orthorhombic PtRh2 in Immm, orthorhombic / DFT (r2SCAN) / net transport spin polarization along the majority-spin direction 0.00 % / smallest unscreened plasma frequency for any polarisation direction 8.34 eV / maximum directional plasma frequency ωp,max 8.77 eV / ρλ 3.7 10⁻¹⁶ Ω m² / ρλ along the best axis 3.5 10⁻¹⁶ Ω m² / ρλ along the worst axis 3.9 10⁻¹⁶ Ω m²
Ag3VS4 in P-43m / hybrid DFT (HSE06) / calculated bandgap energy 1.76 eV
monoclinic Nb2TaCs3O6F6 in Pc, monoclinic / DFT (r2SCAN) / largest squared coupling factor of the thickness-shear mode 85.1 % / largest thin-film transverse piezoelectric coefficient e31,f 8.12 C m⁻² / maximum energy harvesting figure of merit e31,f²/ε 82.2 GPa
tetragonal Nb2MgCu4Te8 in P-4m2, tetragonal / AMSET without the carriers' screening of phonons (r2SCAN's bands fitted to HSE06's, with spin-orbit coupling) / fraction of hole scattering due to polar phonons in the pure crystal at 600 K 82 % / best-to-worst-axis S²σ ratio at 600 K from AMSET, at the hole concentration that maximises the best-axis S²σ 2.0 / (S²σ)_max for hole doping along the highest-PF axis (AMSET, T = 600 K) 15.9 μW/(cm K²) / hole conductivity σp from AMSET (10¹⁹ holes/cm³, 600 K) 25 S/cm / hole mobility at p = 10¹⁹ cm⁻³ and 600 K (AMSET) 16 cm²/(V s)
cubic Mg6GeAsN2 in Fm-3m, cubic / DFT (r2SCAN) (remark: the magnetic order is undecided) / maximum atomic magnetic moment μ_max 0.23 μ_B / magnetization 0.06 T / Fermi-level spin polarization magnitude 67 % / energetic preference for ferromagnetism over the lowest-lying alternative ordering 2 meV per magnetic atom
trigonal Tl5KO3 in P31m, trigonal / hybrid DFT (HSE06) / HSE06 density-of-states hole mass mdh 2.53 m0 / conduction-band DOS effective mass from HSE06 0.30 m0 / valence-band Nv*K* at the HSE06 level 7.4 / smallest principal hole effective mass (HSE06) 0.43 m0 / HSE06 hole effective mass along the heaviest direction 0.91 m0 / minimum same-k energy spacing between the topmost valence band and the next near the valence band maximum in HSE06 0.12 eV
NbWReS6 in P1 / HSE06+D3 / calculated minimum direct band gap 1.36 eV / crystallographic density Dx 7.16 g/cm³ / ΔE vs. competing phases -14 meV/atom
monoclinic Ti9Mg3O16 in Pm, monoclinic / DFT (r2SCAN) (remark: the magnetic order is undecided) / net magnetization 0.14 μB per atom